DFT results

Within r2SCAN+D3(BJ)-ATM, NaBiHf<sub>2</sub>O<sub>6</sub> (space group #44) (remark: without LO-TO splitting) is found to have a highest-frequency Γ mode without LO–TO splitting of 804 1/cm.
Within HSE06, TiSiC2 (space group P3m1) is found to have a ΔE<sub>f</sub> of -0.2 eV/atom.